Formula & Space group & Case & Functional & Calculated minimum direct band gap [eV] & experiment \\
\hline
HfSiO4 & I41/amd & - & PBE0@PBE & 8.640 & - \\
B1 sodium chloride & - & +0.8% [110] uniaxial strain & GW (G0W0 from PBE) & 8.034 & unstrained NaCl (Fm-3m): band gap = 8.6 eV (298 K) \\
T2-MgAl$_{2}$C$_{2}$ & - & P = 2 GPa & HSE06@PBE & 3.860 & - \\
Ga$_{2}$AlP$_{3}$ & P3m1, #156 & - & GW (G0W0 from PBE) & 2.786 & - \\